Calculated properties

Task: estimate the DFT-PBEsol result for Ga2In3N4As in Imm2.
Answer: density 6.482 g/cm³, mean distance to the nearest neighbour 2.104 Å, lattice constant a 3.453 Å, lattice constant b 3.590 Å, lattice constant c 25.41 Å and mean distance from the N site to its 4 nearest neighbours 2.108 Å

Q: What does rVV10 give for AlB5As6 in P-62m?
A: The density is 3.571 g/cm³, the mean distance to the nearest neighbour is 2.013 Å, the lattice constant a is 6.116 Å, the lattice constant c is 7.617 Å and the mean distance from the As site to its first shell of neighbours is 1.995 Å.

Q: What does DFT-PBEsol give for Ni2Pt3PdSi3 in Amm2?
A: The density is 12.33 g/cm³, the mean distance to the nearest neighbour is 2.380 Å, the lattice constant a is 3.369 Å, the lattice constant b is 11.08 Å, the lattice constant c is 6.443 Å and the mean distance from the Ni site to its 11 nearest neighbours is 2.673 Å.

Task: estimate the DFT-PBE result for c-BN ((001)-plane biaxial strain: -0.8%).
Answer: density 3.507 g/cm³, mean distance to the nearest neighbour 1.563 Å, shortest distance from N to its first shell of neighbours 1.563 Å, longest distance from N to its first shell of neighbours 1.563 Å and strain normal to the (001) plane 0.343 %
Measurements on unstrained BN (cubic (c-BN), F-43m) find a density of 3.49 g/cm³.

Q: What does DFT-PBE give for CO2 in C2/c?
A: The density is 3.065 g/cm³, the mean distance to the nearest neighbour is 1.380 Å, the lattice constant a is 7.211 Å, the lattice constant b is 3.936 Å, the lattice constant c is 7.326 Å and the β of the conventional cell is 113.4 °.
When CO2 (solid, Pa-3) is measured, the density is 1.53 g/cm³ (solid).

Q: What does rev-vdW-DF2 give for Ge2OS in P-4m2?
A: The density is 4.433 g/cm³, the mean distance to the nearest neighbour is 2.357 Å, the lattice constant a is 4.137 Å, the lattice constant c is 4.232 Å and the mean distance from the Ge site to its 4 nearest neighbours is 2.357 Å.

Q: What does DFT-r2SCAN give for Sn6S3SeTe2 in C2/m?
A: The density is 5.717 g/cm³, the mean distance to the nearest neighbour is 2.861 Å, the lattice constant a is 22.38 Å, the lattice constant b is 4.253 Å, the lattice constant c is 7.312 Å and the β of the conventional cell is 107.5 °.

Task: estimate the DFT-PBE result for HfSc2BaO6 in R32.
Answer: density 6.169 g/cm³, mean distance to the nearest neighbour 2.071 Å, lattice constant a 5.728 Å and lattice constant c 14.26 Å

Task: estimate the DFT-PBEsol result for SnPdCu2 in F-43m.
Answer: density 10.02 g/cm³, mean distance to the nearest neighbour 2.666 Å, lattice constant a 6.158 Å and mean distance from the Pd site to its 8 nearest neighbours 2.666 Å

Q: What does DFT-PBEsol give for dhcp Cu?
A: The density is 9.298 g/cm³, the mean distance to the nearest neighbour is 2.514 Å, the lattice constant a is 2.514 Å, the lattice constant c is 8.293 Å and the mean distance from the Cu site to its 12 nearest neighbours is 2.522 Å.
In experiments on Cu (Fm-3m), the density is 8.92 g/cm³ (annealed).

Task: estimate the DFT-PBEsol result for Zr3CaBa2O9 in Cmmm.
Answer: density 5.661 g/cm³, mean distance to the nearest neighbour 2.234 Å, lattice constant a 5.883 Å, lattice constant b 17.58 Å, lattice constant c 4.153 Å and mean distance from the Zr site to its 6 nearest neighbours 2.077 Å

Task: estimate the DFT-PBEsol result for NbZrSr2O6 in P4/mmm.
Answer: density 5.581 g/cm³, mean distance to the nearest neighbour 2.193 Å, lattice constant a 4.074 Å, lattice constant c 8.165 Å and mean distance from the Nb site to its 6 nearest neighbours 2.024 Å

Q: What does DFT-r2SCAN give for Sb5AlAs6 in P-4m2 (P = 6 GPa)?
A: The density is 5.732 g/cm³, the mean distance to the nearest neighbour is 2.608 Å and the mean distance from the Sb site to its 4 nearest neighbours is 2.693 Å.

Q: What does DFT-PBEsol give for VNbN2 in Pmm2?
A: The density is 7.472 g/cm³, the mean distance to the nearest neighbour is 2.114 Å, the lattice constant a is 2.750 Å, the lattice constant b is 2.838 Å, the lattice constant c is 4.893 Å and the mean distance from the V site to its 6 nearest neighbours is 2.107 Å.

Task: estimate the PBE+D3(BJ) result for TiSSe in P3m1.
Answer: density 4.480 g/cm³, mean distance to the nearest neighbour 2.477 Å, lattice constant a 3.415 Å, lattice constant c 11.66 Å and mean distance from the Ti site to its 6 nearest neighbours 2.478 Å

Task: estimate the DFT-PBEsol result for BiTiSr2O6 in P4/mmm.
Answer: density 6.316 g/cm³, mean distance to the nearest neighbour 2.164 Å, lattice constant a 5.800 Å, lattice constant c 4.127 Å and mean distance from the Bi site to its 6 nearest neighbours 2.136 Å

Q: What does DFT-PBEsol give for Mn2SiMoO7 in Cm?
A: The density is 4.253 g/cm³, the mean distance to the nearest neighbour is 1.766 Å, the lattice constant a is 6.408 Å, the lattice constant b is 8.624 Å, the lattice constant c is 4.991 Å and the β of the conventional cell is 101.7 °.

Q: What does DFT-r2SCAN give for gamma-Si3N4 in Fd-3m (-1.5% biaxial strain in the (001) plane)?
A: The density is 4.114 g/cm³, the mean distance to the nearest neighbour is 1.787 Å, the shortest distance from Si to its first shell of neighbours is 1.760 Å, the longest distance from Si to its first shell of neighbours is 1.888 Å and the strain normal to the (001) plane is 1.070 %.
Measurements on unstrained Si3N4 (γ (cubic spinel), Fd-3m) find a density of 4.012 g/cm³ (polycrystal).

Q: What does DFT-PBE give for ordered Na0.5Li0.5BaSb in P-62m?
A: The density is 4.411 g/cm³, the mean distance to the nearest neighbour is 3.297 Å, the lattice constant a is 8.427 Å, the lattice constant c is 10.06 Å and the mean distance from the Sb site to its 9 nearest neighbours is 3.423 Å.

Task: estimate the DFT-PBE result for Sn2CdTlBa4 in R-3m.
Answer: density 5.927 g/cm³, mean distance to the nearest neighbour 3.670 Å, lattice constant a 6.022 Å, lattice constant c 29.54 Å and mean distance from the Tl site to its 8 nearest neighbours 3.706 Å

Task: estimate the DFT-PBE result for PdSrF4 in I4/mcm.
Answer: density 4.736 g/cm³, mean distance to the nearest neighbour 2.100 Å, lattice constant a 5.922 Å, lattice constant c 10.80 Å and mean distance from the Sr site to its 8 nearest neighbours 2.541 Å
In experiments on it, the density is 5 g/cm³ (KBrF4 type, X-ray) and a = 5.793, c = 10.747 Å (KBrF4 type).

Task: estimate the DFT-PBE result for SbGaN2 in P-4m2.
Answer: density 6.032 g/cm³, mean distance to the nearest neighbour 2.077 Å, lattice constant a 3.404 Å, lattice constant c 5.214 Å and mean distance from the Sb site to its 4 nearest neighbours 2.306 Å

Q: What does DFT-PBE give for Zn2SSe in Ima2?
A: The density is 4.595 g/cm³, the mean distance to the nearest neighbour is 2.392 Å, the lattice constant a is 7.905 Å, the lattice constant b is 7.908 Å and the lattice constant c is 11.18 Å.

Task: estimate the DFT-PBE result for CuCd2MgO4 in Amm2.
Answer: density 5.612 g/cm³, mean distance to the nearest neighbour 2.042 Å, lattice constant a 3.620 Å and mean distance from the Cu site to its 4 nearest neighbours 1.992 Å